Computed values

1. a-InGaZnO4 model prepared by cooling at 270 K/ps, Ga atom (bonded to 4 O; 3.38 Å from the defect) at an O vacancy (charge 0; the missing O was bonded to 1 In, 1 Ga and 2 Zn; nearest metals In at 1.6 Å, Zn at 1.8 Å, Ga at 2.3 Å, Zn at 2.8 Å and Ga at 3.4 Å): LAK on r2SCAN geometries (remark: such values missed their lab check; a learned potential made the glass) ⁷¹Ga quadrupole coupling C_Q (eQV_zz/h) 18.4 MHz